First-principles data

With r2SCAN, we obtain for Cd_{Ga} (4-fold site) in orthorhombic Ga₂Au₂Y [Cmme] (1 in 12) a mean density of states in a window of roughly ±0.4 eV centred on EF of 0.417 states/eV per atom.

Calculations on a 2D sheet of rhombohedral Zr₃HfSe₈ [R-3m] (1 layer) with HSE06+D3 yield a cleaving energy of 0.22 J/m^2.

Calculations on monoclinic Hf₅CN₄ (110) [C2/m] (6.0 Å film) with r2SCAN yield a mean density of states in a window of roughly ±0.2 eV centred on EF of 0.314 states/eV per atom.

Calculations on neutral Vac_{C} in hexagonal AlV₄MgC₂ [P-6m2] (32-atom cell) with HSE06 yield a mean density of states in a window of roughly ±0.4 eV centred on EF of 0.505 states/eV per atom.

Calculations on monoclinic VTiZrSe₆ [Cm] with rVV10 yield a magnetic moment per atom of 0.13 μ_B/atom.

With r2SCAN+SOC, we obtain for Hf_{V} in cubic WV₆Si [Pm-3] (1 in 24) a substitutional energy of 1.00 eV.

With MS-PBEl, we obtain for neutral Cᵢ in cubic AgYMg₂ [F-43m] (32-atom cell, from the pure elements) (remark: doubtful: it includes the strain energy of another functional's geometry) a ΔEf of 1.19 eV.

With HSE06+D3(BJ), we obtain for orthorhombic Zn₅Mg₃O₈ [Fmm2] a calculated widest gap in the density of states around EF of 3.140 eV and a calculated energy separation between the highest filled and lowest empty states of 3.140 eV.